Simulation summary

PBEsol run on Ca2VO3 (Immm), +1.6% uniaxial strain along [010] finished: atomic volume = 12.0 Å3/atom
PBEsol run on Th2NAsO (P3m1) finished: atomic volume = 19.4 Å3/atom